First-principles data

compound & space group & functional & electron mass parallel to the a-axis [mₑ] & electron mass parallel to the b-axis [mₑ] & conduction-band effective mass along c [mₑ] \\
\hline
potassium thallium zinc fluoride (KTl₂ZnF₅) & Immm, orthorhombic & r2SCAN & 0.47 & 0.67 & 4.0 \\